First-principles data

H/Si(100)-(2×1) (1 H per dimer atom, then H → I at 5.1 nm⁻²), recoil ejection of SiI from the surface, SiI group with 3 Si–Si bonds to the solid and its Si at 2.35 Å below the outermost atom, launched as a whole along the outward normal, 1.18 nm² surface cell, T = 0 K by r2SCAN (remark: Bader's method divides the host's own bonds unreliably) => initial Bader charge of the Si recoil atom 0.51 e, pre-recoil average Bader net charge of the silicon atoms bonded to it 0.13 e